| Formula | System | Method | Remark | Result |
|---|---|---|---|---|
| β-Si3N4(0001) with 6.0 NH2 and 6.0 NH per nm² | C atom (in a molecule with no bond to the surface; bonded to 3 H and C; one of 6 alike) of intact adsorbed W(NtBu)2(NMe2)2, coverage 0.67 per nm² | r2SCAN+rVV10 | - | d(C–H) 1.09 Å; bonded C–C distance 1.53 Å; height along the surface normal, measured from the adsorbate-free slab's topmost heavy atom 3.8 Å |
| adsorbate-free Co(0001) | C atom (in CH3; bonded to 3 H, and to 3 Co of the surface) of reacted AlHMe2 (split into CH3Al (on Co), H (on Co) and CH3 (on Co)), adsorption density 1.19 nm⁻² | r2SCAN+rVV10 | other products may be lower | d(C–H) 1.11 Å; carbon–cobalt bond distance to the surface 2.16 Å; height along the surface normal, measured from the adsorbate-free slab's topmost heavy atom 1.7 Å |
| α-cristobalite-phase SiO₂(101) with 4.9 surface Si-H species per nm² | C atom (in C2H5O2; bonded to H, 2 O and C) of reacted acetic acid (turned into C2H5O2 (with H from the slab, on Si)), adsorption density 0.61 nm⁻² | r2SCAN+rVV10 | other products may be lower | d(C–H) 1.09 Å; minimum C–O bond length 1.40 Å; C-O bond length (max) 1.43 Å; bonded C–C distance 1.51 Å; height along the surface normal, measured from the adsorbate-free slab's topmost heavy atom 2.1 Å |
| fluorinated (1̄11) facet of m-HfO₂ (θ_F = 18.3 nm⁻²) | C atom (bonded to 2 H, C and S) of intact adsorbed BuSH, adsorption density 0.76 nm⁻² | r2SCAN+rVV10 | the surface is metastable, as it has a lower form; a bond of the surface opens | d(C–H) 1.09 Å; bonded C–C distance 1.52 Å; d(C–S) 1.83 Å; height along the surface normal, measured from the adsorbate-free slab's topmost heavy atom 1.3 Å |
| hydroxylated β-Ga2O3(010), with 5.8 terminal OH and 5.8 bridging OH per nm² | C atom (in C4H10Ga; bonded to 3 H and C; C-C 1.54 Å) of the adsorbed product of the step O-H* + GaEt3 → O-GaEt2* + C2H6, coverage 0.73 per nm² | r2SCAN+rVV10 | the product may have lower forms | d(C–H) 1.09 Å; height along the surface normal, measured from the adsorbate-free slab's topmost heavy atom 1.6 Å |
| ZnO(101̄0) (wurtzite, clean surface) | C atom (in CH3; bonded to 3 H, and to Zn of the surface; one of 2 alike) of the adsorbed product of the step AlMe2* → AlMe* + Me* (earlier: AlMe3 monomer dissociates at its bond to Me), adsorption density 0.75 nm⁻² | r2SCAN+rVV10 | the product may have lower forms | d(C–H) 1.09 Å; carbon–zinc bond distance to the surface 1.95 Å; height along the surface normal, measured from the adsorbate-free slab's topmost heavy atom 2.2 Å |
| Cl–Si(111) (one Si–Cl bond per top-layer atom) | C atom (in C4H10AlO; bonded to 3 H and Al) of reacted AlMe2(OiPr) (split into C4H10AlClO (with Cl from the slab, with no bond to the surface) and CH3 (on Si)), adsorption density 0.87 nm⁻² | r2SCAN+rVV10 | other products may be lower | d(C–H) 1.09 Å; d(C–Al) 1.93 Å; height along the surface normal, measured from the adsorbate-free slab's topmost heavy atom 3.1 Å |
| hexagonal La₂O₃ with a bare (0001) surface | C atom (in CHO2; bonded to H and 2 O) of reacted HCOOH (split into CHO2 (on La) and H (on O)), adsorption density 0.83 nm⁻² | r2SCAN+rVV10 | other products may be lower | d(C–H) 1.11 Å; minimum C–O bond length 1.25 Å; C-O bond length (max) 1.26 Å; height along the surface normal, measured from the adsorbate-free slab's topmost heavy atom 2.2 Å |